DFT results

MeSO3H adsorbed on bare TiN(100), non-dissociative adsorption, θ = 0.86 nm⁻² by vdW-DF2 (remark: at best metastable, as a reacted form is lower in r2SCAN+rVV10) -> shortest bond from adsorbate O to surface Ti 2.45 Å